Calculated properties

According to HSE06 hybrid DFT, a neutral Ag vacancy (V_Ag) (site 1 of 2) in triclinic BaAg2GeSSe3 [P1, #1] (cell size N_atoms = 32) (remark: doubtful: the run may have ended in a false, metastable or unconverged electronic or spin state) has a computed widest gap near the Fermi level of 1.343 eV.